First-principles data

crystal  symmetry  system  theory  result
Y2SiTe  I41/amd  temperature: 300  r²SCAN  share of the heat-carrying phonons' scattering that is by four-phonon collisions at 300 K by the Boltzmann equation in r2SCAN 10.1 %; free path beyond which half of the heat is carried at 300 K by the Boltzmann equation in r2SCAN 41.4 nm; rise in the lattice thermal conductivity in r2SCAN at 300 K with one isotope of each element 2.7 %
spinel manganese thiochromite  -  temperature: 300  r²SCAN  share of the heat-carrying phonons' scattering that is by four-phonon collisions at 300 K by the Boltzmann equation in r2SCAN 5.0 %; free path beyond which half of the heat is carried at 300 K by the Boltzmann equation in r2SCAN 127.5 nm
MoTiN2  P63/mmc, #194  temperature: 300  r²SCAN  share of the heat-carrying phonons' scattering that is by four-phonon collisions at 300 K by the Boltzmann equation in r2SCAN 11.0 %; free path beyond which half of the heat is carried at 300 K by the Boltzmann equation in r2SCAN 12.8 nm
MnV2O5  Cmcm  temperature: 300  r²SCAN  share of the heat-carrying phonons' scattering that is by four-phonon collisions at 300 K by the Boltzmann equation in r2SCAN 23.1 %; free path beyond which half of the heat is carried at 300 K by the Boltzmann equation in r2SCAN 10.7 nm
Pt2CuSe4  Fd-3m, #227  temperature: 300  r2SCAN+rVV10  share of the heat-carrying phonons' scattering that is by four-phonon collisions at 300 K by the Boltzmann equation in r2SCAN 5.5 %; free path beyond which half of the heat is carried at 300 K by the Boltzmann equation in r2SCAN 106.9 nm
Sc2GeSe  P4/mmm, #123  temperature: 300  r2SCAN+rVV10  share of the heat-carrying phonons' scattering that is by four-phonon collisions at 300 K by the Boltzmann equation in r2SCAN 11.0 %; free path beyond which half of the heat is carried at 300 K by the Boltzmann equation in r2SCAN 39.1 nm
PbTb2Te  R-3m, #166  temperature: 300  r²SCAN  share of the heat-carrying phonons' scattering that is by four-phonon collisions at 300 K by the Boltzmann equation in r2SCAN 15.3 %; free path beyond which half of the heat is carried at 300 K by the Boltzmann equation in r2SCAN 35.0 nm
MoInO3  P-1, #2  temperature: 300  r²SCAN  share of the heat-carrying phonons' scattering that is by four-phonon collisions at 300 K by the Boltzmann equation in r2SCAN 9.5 %; free path beyond which half of the heat is carried at 300 K by the Boltzmann equation in r2SCAN 28.0 nm
Al2Ti5CN2  R3m, #160  temperature: 300, grain: 20  r²SCAN  share of the heat-carrying phonons' scattering that is by four-phonon collisions at 300 K by the Boltzmann equation in r2SCAN 8.8 %; free path beyond which half of the heat is carried at 300 K by the Boltzmann equation in r2SCAN 44.5 nm
ZnMg2O3  Immm, #71  temperature: 300  r²SCAN  share of the heat-carrying phonons' scattering that is by four-phonon collisions at 300 K by the Boltzmann equation in r2SCAN 10.8 %; free path beyond which half of the heat is carried at 300 K by the Boltzmann equation in r2SCAN 173.1 nm
LaGeH  Pnma, #62  temperature: 300  r²SCAN  share of the heat-carrying phonons' scattering that is by four-phonon collisions at 300 K by the Boltzmann equation in r2SCAN 6.8 %; free path beyond which half of the heat is carried at 300 K by the Boltzmann equation in r2SCAN 33.3 nm
malanite (Pt2CuS4)  -  temperature: 300  r²SCAN  share of the heat-carrying phonons' scattering that is by four-phonon collisions at 300 K by the Boltzmann equation in r2SCAN 8.1 %; free path beyond which half of the heat is carried at 300 K by the Boltzmann equation in r2SCAN 81.0 nm
Cr2Sc4O9  P-3c1, #165  temperature: 300  r²SCAN  share of the heat-carrying phonons' scattering that is by four-phonon collisions at 300 K by the Boltzmann equation in r2SCAN 3.1 %; free path beyond which half of the heat is carried at 300 K by the Boltzmann equation in r2SCAN 69.6 nm
FeCd2SbO6  P21/c, #14  temperature: 300  r²SCAN  share of the heat-carrying phonons' scattering that is by four-phonon collisions at 300 K by the Boltzmann equation in r2SCAN 13.7 %; free path beyond which half of the heat is carried at 300 K by the Boltzmann equation in r2SCAN 47.3 nm
AgGdTe2  P-421m, #113  temperature: 300  r2SCAN+rVV10  share of the heat-carrying phonons' scattering that is by four-phonon collisions at 300 K by the Boltzmann equation in r2SCAN 12.2 %; free path beyond which half of the heat is carried at 300 K by the Boltzmann equation in r2SCAN 26.2 nm
monoclinic gadolinium tungstate  -  temperature: 300  r²SCAN  share of the heat-carrying phonons' scattering that is by four-phonon collisions at 300 K by the Boltzmann equation in r2SCAN 6.9 %; free path beyond which half of the heat is carried at 300 K by the Boltzmann equation in r2SCAN 22.0 nm
MnPdCr4S8  F-43m  temperature: 300  r²SCAN  share of the heat-carrying phonons' scattering that is by four-phonon collisions at 300 K by the Boltzmann equation in r2SCAN 3.7 %; free path beyond which half of the heat is carried at 300 K by the Boltzmann equation in r2SCAN 16.7 nm
gadolinium scandate (GdScO3)  P63cm, #185  temperature: 300, grain: 20  r²SCAN  share of the heat-carrying phonons' scattering that is by four-phonon collisions at 300 K by the Boltzmann equation in r2SCAN 3.4 %; free path beyond which half of the heat is carried at 300 K by the Boltzmann equation in r2SCAN 86.8 nm
HgCu2GeTe4  I-4, #82  temperature: 300  r2SCAN+rVV10  share of the heat-carrying phonons' scattering that is by four-phonon collisions at 300 K by the Boltzmann equation in r2SCAN 18.8 %; free path beyond which half of the heat is carried at 300 K by the Boltzmann equation in r2SCAN 74.5 nm
1T-vanadium dichloride  -  temperature: 300  r2SCAN+rVV10  share of the heat-carrying phonons' scattering that is by four-phonon collisions at 300 K by the Boltzmann equation in r2SCAN 23.0 %; free path beyond which half of the heat is carried at 300 K by the Boltzmann equation in r2SCAN 32.4 nm
GaLaTe2  Cmcm, #63  temperature: 300  r2SCAN+rVV10  share of the heat-carrying phonons' scattering that is by four-phonon collisions at 300 K by the Boltzmann equation in r2SCAN 9.6 %; free path beyond which half of the heat is carried at 300 K by the Boltzmann equation in r2SCAN 25.4 nm
HgGd2O4  P-3m1, #164  temperature: 300  r²SCAN  share of the heat-carrying phonons' scattering that is by four-phonon collisions at 300 K by the Boltzmann equation in r2SCAN 6.7 %; free path beyond which half of the heat is carried at 300 K by the Boltzmann equation in r2SCAN 55.9 nm
BiLaSe  P4/nmm, #129  temperature: 300, grain: 20  r²SCAN  share of the heat-carrying phonons' scattering that is by four-phonon collisions at 300 K by the Boltzmann equation in r2SCAN 11.3 %; free path beyond which half of the heat is carried at 300 K by the Boltzmann equation in r2SCAN 15.9 nm
Mn2TaSe6  C2/m  temperature: 300  r²SCAN  share of the heat-carrying phonons' scattering that is by four-phonon collisions at 300 K by the Boltzmann equation in r2SCAN 9.4 %; free path beyond which half of the heat is carried at 300 K by the Boltzmann equation in r2SCAN 11.1 nm
AuSc3O  Imma, #74  temperature: 300  r2SCAN+rVV10  share of the heat-carrying phonons' scattering that is by four-phonon collisions at 300 K by the Boltzmann equation in r2SCAN 6.5 %; free path beyond which half of the heat is carried at 300 K by the Boltzmann equation in r2SCAN 25.9 nm
Gd2CaTe4  I-42d, #122  temperature: 300  r²SCAN  share of the heat-carrying phonons' scattering that is by four-phonon collisions at 300 K by the Boltzmann equation in r2SCAN 17.3 %; free path beyond which half of the heat is carried at 300 K by the Boltzmann equation in r2SCAN 1.6 nm
Gd5Te7  P-1  temperature: 300  r²SCAN  share of the heat-carrying phonons' scattering that is by four-phonon collisions at 300 K by the Boltzmann equation in r2SCAN 7.8 %; free path beyond which half of the heat is carried at 300 K by the Boltzmann equation in r2SCAN 64.6 nm
Gd2Ni2Cl  P63/mmc  temperature: 300  r2SCAN+rVV10  share of the heat-carrying phonons' scattering that is by four-phonon collisions at 300 K by the Boltzmann equation in r2SCAN 11.6 %; free path beyond which half of the heat is carried at 300 K by the Boltzmann equation in r2SCAN 5.4 nm
silicon monotelluride (SiTe)  R3m, #160  temperature: 300  r2SCAN+rVV10  share of the heat-carrying phonons' scattering that is by four-phonon collisions at 300 K by the Boltzmann equation in r2SCAN 10.9 %; free path beyond which half of the heat is carried at 300 K by the Boltzmann equation in r2SCAN 25.2 nm
germanium monoselenide (GeSe)  Cmcm, #63  -  r2SCAN+D4  share of the heat-carrying phonons' scattering that is by four-phonon collisions at 300 K by the Boltzmann equation in r2SCAN 27.4 %; free path beyond which half of the heat is carried at 300 K by the Boltzmann equation in r2SCAN 17.7 nm; rise in the lattice thermal conductivity in r2SCAN with dispersion forces at 300 K with one isotope of each element 3.6 %
Cu3La3Sb4  I-43d, #220  -  r²SCAN  share of the heat-carrying phonons' scattering that is by four-phonon collisions at 300 K by the Boltzmann equation in r2SCAN 8.4 %
Al7Mg6  R-3m, #166  temperature: 300  r²SCAN  share of the heat-carrying phonons' scattering that is by four-phonon collisions at 300 K by the Boltzmann equation in r2SCAN 9.1 %; free path beyond which half of the heat is carried at 300 K by the Boltzmann equation in r2SCAN 9.6 nm